At the r²SCAN level, the neutral C vacancy (Vac(C)) in Ti₂V₂GaAlC₂ (space group No. 187) shows a total magnetic moment change ΔM upon vacancy formation of 1.9 μ_B.
According to HSE06, as a correction to r2SCAN+rVV10, the (001) facet of WO(PO₄)F (space group No. 2) has an ionisation energy calculated with HSE06 of 9.96 eV and a HSE06 electron affinity of the most stable surface of 5.20 eV.
According to r2SCAN+rVV10, Na₂HgCl₄ (sodium mercury chloride) (space group No. 227) has an electron density-of-states effective mass of 0.42 m_e, a hole DOS mass of 6.23 m_e, a minimum energy separation to the next conduction band for states near the CBM of 0.44 eV, a lightest principal electron mass of 0.43 m_e, a m*e along the heaviest axis of 0.43 m_e and an energy separation between the CBM and the opposite-spin conduction band edge of 0.00 eV.
According to r²SCAN, the Nb-Pt-Al compound NbPtAl (space group No. 74) has a volumetric mass density of 11.08 g/cm^3, a decomposition energy ΔEd (compound minus competing phases) of 22 meV/atom, a cohesive energy of the solid of 6.03 eV per atom and an electronic density of states at the Fermi level N(EF) of 0.31 per eV per atom.
According to HSE06 (on a learned potential's structures, which DFT didn't relax again where its forces were small, with any size correction from that potential's own relaxations, and in HSE06's lattice), SrLaPrCo₂ThO₈ (space group No. 99) (ion: O, by: vacancy, directions: 1) has an Em(V_O) along the lowest-barrier path (HSE06) of 0.25 eV.
At the r²SCAN level, Bi₁₄WO₂₄ (bismuth tungsten oxide) (space group No. 1) shows a formation energy from the elements of -1.41 eV per atom.
According to r²SCAN, FeCr2N3 (space group C2/m) has a formation energy from the elements of -0.56 eV per atom.
At the r²SCAN level, the (11-23) surface of ScNi4Si (space group P63/mmc) (no spin) shows a specific surface energy of 2.02 J/m2.
According to r²SCAN, CdZnSeS (space group No. 160) has a formation energy from the elements of -0.79 eV per atom.
According to r²SCAN, Ta₃Sb₅O₁₆ (space group No. 2) has a calculated minimum vertical gap between the valence and conduction bands of 2.74 eV.
At the r²SCAN level, MgP2O6 (space group C2/c) shows a shear modulus μ of 46 GPa and a Young's modulus E of 112 GPa.
According to r2SCAN+rVV10, Ba2Sr2ZnTiSb2O12 (space group R-3) has a formation energy from the elements of -2.68 eV per atom.
At the r2SCAN+rVV10 level, LiGdHg₅Cd₅Te₆Se₆ (space group No. 1) shows a calculated Eg of 0.43 eV.
At the r2SCAN+rVV10 level, AgIn₃P₂Te₂ (space group No. 115) shows a magnetization M of 0.00 Bohr magnetons per atom.
At the r²SCAN level, Ba2La2Sb3 (space group I-4) shows a magnetization M of 0.00 Bohr magnetons per atom.
At the r²SCAN level, the (010) surface of Nb3Ge (space group P1) shows a specific surface energy of 2.14 J/m2.
According to r²SCAN, the neutral Cu vacancy (VCu) in Cs₂CuMnSe₂S₂ (space group No. 43) has a total magnetic moment change ΔM upon vacancy formation of 1 μ_B.
According to r²SCAN, the (021) surface of CrB-type ZrAl (space group Cmcm) has a work function Φ of 4.46 eV.
At the r²SCAN level, Ba₃Ga₆O₁₁(O₂) (space group No. 5) shows an average volume per atom of 15.5 Å³/atom.
According to r2SCAN+rVV10, the neutral Se vacancy (VSe) in Ca₆Ga₂As₂Se₅ (space group No. 166) has a total magnetic moment change ΔM upon vacancy formation of 0.00 μ_B.
At the r2SCAN+rVV10 level, the (001) surface of Rb22Zn5As10O (space group P-1) shows an ionisation energy of 2.05 eV.
According to r²SCAN, NaAgScInO4 (space group P21/m) has a B0 of 116 GPa.
According to r²SCAN, the (11-2) facet of BaHfV₂O₈ (barium hafnium vanadium oxide) (space group No. 12) has a specific surface energy of 0.59 J/m2.
According to HSE06, Ta2NF7 (space group C2/m) has a calculated Eg of 3.88 eV.